DFT results

formula & space group & theory & a [Å] & lattice parameter b [Å] & unit-cell parameter c [Å] \\
\hline
Rb3RhF6 & P-1 & PBEsol & 6.169 & 6.308 & 6.347 \\